Crystal, Space group, System, Functional, Remark, Result
La2Te, R-3m, "wavelength: 633, thickness: 10", "PBEsol, for the best-conducting or the mean polarisation", above a zero of ε1 at 2.24 eV that is too damped to count, lowest plasmon energy ħω_p (highest-conductivity or averaged polarization) 5.95 eV
Ta3Te2, I4/mmm, -, "the Boltzmann equation for a metal (on r2SCAN's electron-phonon coupling, with PBEsol's spin-orbit correction)", -, "conduction-electron mean free path at 300 K calculated with r2SCAN plus any correction for spin-orbit interaction 4.4 nm; r2SCAN electron-phonon resistivity at 300 K, SOC-corrected where applicable 44.40 μΩ·cm; 300 K resistivity of 8-nm-wide square nanowires from r2SCAN, corrected for spin-orbit interaction where applicable 39.4 μΩ·cm; r2SCAN Drude scattering time τ of electrons at 300 K, including any SOC correction 7.2 fs; resistivity anisotropy ρ_max/ρ_min 10.47; minimum eigenvalue of the electron-phonon resistivity tensor ρe-ph at 300 K 31.01 μΩ·cm"